DFT results

r2SCAN+rVV10 shifted to the HSE06 gap run on C6H9GdO9 (P21) finished: static refractive index n(0) = 1.60, high-frequency dielectric constant = 2.55, n(589 nm) = 1.61, long-wavelength Δn = 0.039, birefringence at 589 nm = 0.041, Abbe number = 67
GW (G0W0@r2SCAN) run on 2H-BaNiO3 (P63/mmc) finished: computed band gap E_g = 2.89 eV
r2SCAN meta-GGA run on Ag4Se (I4/m) finished: d_NN(Ag–Ag) = 2.88 Å, minimum Ag–Se interatomic distance = 2.96 Å
r2SCAN meta-GGA run on Dy5Au2Bi (I4/mcm) finished: optical reflectivity R at 450 nm = 38 %, optical reflectivity R at 550 nm = 45 %, optical reflectivity R at 633 nm = 50 %, optical reflectivity R at 650 nm = 51 %
r2SCAN+rVV10 run on Ba2Sb2S5 (Ima2) finished: pressure coefficient of the band gap dE_g/dP = -142 meV/GPa, computed hydrostatic deformation potential of the gap (dE_g/dlnV) = 4.71 eV, computed rate of change of the minimum vertical gap with the natural logarithm of volume = 1.98 eV, bulk modulus B = 33.3 GPa
r2SCAN+rVV10 shifted to the HSE06 gap run on BaCaPCl (R3m) finished: static refractive index n(0) = 2.30, high-frequency dielectric constant = 5.31, n(589 nm) = 2.67, long-wavelength Δn = 0.034, birefringence at 589 nm = 0.180, lowest photon energy with direct absorption coefficient α_dir ≥ 1 μm⁻¹ = 2.17 eV
r2SCAN meta-GGA run on Hf6Al7 (R-3m) finished: lightness (L*) = 81, CIELAB a* = 0.00, b* (CIELAB color) = 4, chroma C* = 4
r2SCAN meta-GGA run on La6Cu5Al (Cmmm) finished: optical reflectivity R at 450 nm = 54 %, optical reflectivity R at 550 nm = 55 %, optical reflectivity R at 633 nm = 56 %, optical reflectivity R at 650 nm = 56 %